DFT results

| Compound | System | Method | Remark | Result |
|---|---|---|---|---|
| HCOOH adsorbed on Ru(10-15) precovered with 5.9 C2H5 per nm² | 1.35 nm² cell | rev-vdW-DF2 | this method missed its lab check on clean surfaces; the layer rearranges into a higher form than its reference, and a lower one may exist; the layer has a lower arrangement that the search missed; the search may have missed a lower arrangement of the layer | adsorption energy E_ads (negative = bound) -0.48 eV |
| O₂ on clean Ag(111) | molecular adsorption, coverage 0.87 nm⁻² | r²SCAN+rVV10 | this method missed its lab check | adsorption energy (negative if bound) -0.25 eV |
| acetic acid on clean Cu(110) | molecular adsorption, coverage 0.93 nm⁻² | vdW-DF2 | the same calculation in r2SCAN+rVV10 missed its lab check | adsorption energy (negative if bound) -0.50 eV |
| CH₃NCH₂ adsorbed on C-precovered (8.6 nm⁻²) Al-terminated Al₃Ti(110) | A = 1.4 nm² | optB88-vdW//rev-vdW-DF2 | the same calculation in rev-vdW-DF2 missed its lab check on clean surfaces; the surface itself rearranges; the layer rearranges into a lower form than its reference; the layer has a lower arrangement that the search missed; may include a further rebuilding of the surface | adsorption energy E_ads (negative = bound) -2.79 eV |